Computed values

Si substituting for Al at the (211) twin boundary in θ-CuAl2, 1.36 solute atoms per nm²; RPBE (remark: not checked against measurements; may include another fault beside the boundary); minimum E_seg with respect to an equivalent bulk CuAl2 site (negative if bound) -0.08 eV